Calculated properties

Ga2Ca3N4 (C2/c, No. 15) by a search for hops corrected in HSE06 (with a learned potential, which alone relaxed some or all structures) -> HSE06-calculated migration energy E_m of Cu_i along the easiest route 1.113 eV
TmLiSiO4 (Pnma, No. 62) by HSE (remark: 4f levels left out) -> calculated band gap E_g 6.68 eV
NdMg5Ni (Cmcm), (130) surface by the study of adsorption in HSE06 (starting from r²SCAN's structures) -> HSE06 adsorption energy of OH -1.82 eV, ΔE_Cl* (HSE06) -2.30 eV, HSE06-calculated ΔE_Cl* − ΔE_OH* -0.476 eV
AlMg2AgS4 (I-42m, No. 121) by r²SCAN, without spin-orbit coupling, over all directions -> m_e* 0.27 m_e
ScV6Ge6 (P6/mmm) by r²SCAN -> volume 15.0 A^3/atom
AlCu2BO4 (I-4, No. 82) by an optimally tuned hybrid with spin-orbit coupling -> calculated band gap E_g 3.39 eV
Ba6SrZrB6O18 (R-3, No. 148) by r²SCAN+rVV10 -> density 4.89 g/cc, formation energy ΔE_cp relative to the most competing phases -8 meV atom⁻¹, cohesive energy of the solid 6.60 eV/atom
RhNbP (Pnma, No. 62) by r²SCAN -> density 8.85 g/cc, formation energy ΔE_cp relative to the most competing phases -60 meV atom⁻¹, cohesive energy of the solid 6.06 eV/atom, N(E_F) 0.59 per eV per atom